Calculated properties

| Compound | Space group | System | Theory | Result |
|---|---|---|---|---|
| CuGaGe | F-43m | (110) facet, film thickness 8.2 Å | DFT (r2SCAN) | workfunction 4.57 eV |
| AgCaGe2 | Pnma | (001) facet, film thickness 11.1 Å | hybrid DFT (HSE06) | DOS near E_F (about ±0.2 eV) 0.216 states/eV per atom |